Calculated properties

Q: What does r2SCAN meta-GGA give for Ac2Ge2O7 (P-1)?
A: The density is 6.93 g/cm³, the energy above competing phases is -17 meV/atom and the cohesive energy is 5.97 eV/atom.